Computed values

orthorhombic Ca3FeGe2O8 (Pmc21) by r2SCAN+U (remark: the magnetic order is undecided) -> maximum local moment m_max 3.48 μ_B, saturation magnetic polarisation J_s 0.25 T, min(E_non-FM) − E_FM -1 meV per magnetic atom